Calculated properties

Formula, Space group, Theory, Remark, Energy of mixing from Rb2SbF5 and Cs2SbF5 in the Cmcm structure [meV/atom]
CsF10Rb3Sb2, Amm2, HSE06 hybrid DFT, doubtful: it includes the strain energy of another functional's geometry, 3.144
Cs3RbSb2F10, Amm2, r²SCAN+SOC, doubtful: it includes the strain energy of another functional's geometry, 2.080
CsF5RbSb, Amm2, HSE06 hybrid DFT, doubtful: it includes the strain energy of another functional's geometry, 3.325